Simulation summary

defect chalcopyrite HgIn2Te4 [I-4] by strained cells' stresses (r²SCAN+rVV10) → longitudinal modulus, as AMSET was given it 49 GPa
W₅N₆ [P6₃/mcm], (101̄2) facet by r2SCAN → work function 4.00 eV